Formula; Symmetry; Case; Functional; Remark; Result
Fe8S4TeSe3; I4mm; -; rev-vdW-DF2; -; formation energy from the elements -0.42 eV per atom
Ni4Pd; -; (110)-oriented slab, about 9 Å thick ({100} on the underlying cubic axes); hybrid DFT (HSE06); doubtful: the run may have ended in a false, metastable or unconverged electronic or spin state; "mean density of states in a window of roughly ±0.2 eV centred on EF 0.232 states/eV per atom; spin polarization around the Fermi energy -20.25 %; maximum atom-resolved spin moment 1.184 μ_B"
Sn2Zn3CdO8; R-3m; -; DFT (r2SCAN); -; "a 6.215 angstrom; length of lattice vector c 15.21 angstrom"
Zn2Ca2SiGe (11-20) surface; P-6m2; 6.3 Å film; DFT (LDA); -; mean density of states in a window of roughly ±0.2 eV centred on EF 0.539 states/eV per atom
AuRu2Y3 (110) surface; P4/mmm; 12.0 Å film; MS0; -; work function Φ 3.55 eV
MnSnAgTe3 (100) surface; P21/m; 15.1 Å film; DFT (PBEsol); -; "mean density of states in a window of roughly ±0.2 eV centred on EF 0.317 states/eV per atom; spin polarization around the Fermi energy 88.48 %; maximum atom-resolved spin moment 3.886 μ_B"
Ti3S5Te; P3m1; Sb substituting for Te, 1 in 4; GFN1-xTB (tight binding); doubtful: it relaxed to a cell whose proportions differ from the given one's by over 8%; mean density of states in a window of roughly ±0.4 eV centred on EF 1.272 states/eV per atom
ε-Ti2N; P42/mnm; neutral Ti vacancy, 24-atom cell; DFT (PBEsol); -; mean density of states in a window of roughly ±0.4 eV centred on EF 0.615 states/eV per atom